Simulation summary

[r2SCAN+rVV10] H impurity at the coincidence-matched Ir(111)/bilayer-graphene heterointerface, most stable site, one solute atom per 0.83 nm², matched at 13:16 surface cells, rotated by 13.9°, graphene strained by -0.5% and -0.5% (remark: an idealized interface, with no sites tried inside the graphene): r_min(H–Ir) measured from the solute = 1.87 angstrom, r_min(H–C) measured from the solute = 2.57 angstrom, net atomic charge of the H solute (Bader) = -0.16 e, Hirshfeld magnetic moment on the H solute atom = 0.00 μ_B, Voronoi volume of the H solute = 12.8 Å³